bare Cu(111) surface, surface Cu atom (bonded to 9 Cu, and to N of the adsorbate; 0.2 Å above the adsorbate-free surface's top heavy atom; one of 2 alike) beside the adsorbed product of the step aniline → NHPh* + H* (aniline dissociates at a bond to H), 1.14 nm⁻² coverage by RPBE ΔSCF on r²SCAN+rVV10 geometries (remark: its lab check passed, but had no case like this; the product may have lower forms) -> Cu 2p3/2 BE (vs. E<sub>F</sub>, one-point calibration to experiment) 932.46 eV, Cu 2p3/2 BE shift from the substrate signal -0.35 eV